Calculated properties

PET-OMat-S (machine-learned potential) run on CeRhCd2In3 (#115), +1% biaxial strain in the (100) plane finished: total energy per atom referenced to zero strain = 1.835 meV atom⁻¹, mean in-plane stress (negative in compression) = 1.156 GPa
DFT-PBEsol run on HfZrN2 (#123), -3% biaxial strain in the (001) plane finished: length of lattice vector a = 3.103 Å, c-axis lattice parameter = 4.579 Å, ρ_calc = 11.21 g cm⁻³, avg. NN distance r_NN = 2.194 Å, shortest Hf–neighbor distance in the first coordination shell = 2.194 Å, first-shell Hf bond distance (max.) = 2.289 Å
DFT-r2SCAN run on ZrSSe, 2D form (remark: without LO-TO splitting) finished: top zone-centre optical mode = 322 1/cm
DFT-PBE run on SiGe (#166), +1% biaxial strain in the (0001) plane finished: lowest zone-center optical phonon frequency (negative if imaginary) = 76.10 1/cm
DFT-PBEsol run on Sb2GaP3 (#44) (remark: doubtful) finished: c-axis lattice parameter = 4.145 Å
DFT (LDA) run on CuBr2 (P4/mmm) finished: average Fermi velocity = 4.831 10⁵ m/s, c11 = 133.2 GPa, c12 = 41.99 GPa, c13 = 11.14 GPa, c33 = 10.87 GPa, c44 = -2.65 GPa
PBE0 run on Sc2AlGaN4 (P-1), P-1 order with 60% unlike pairs (remark: doubtful: it includes the strain energy of another functional's geometry) finished: ΔE vs. Cm order = -0.434 meV atom⁻¹
DFT-PBE run on InGaAlP3 (#8), +1.5% biaxial strain in the (100) plane finished: effective mass of electrons = 0.11 m_e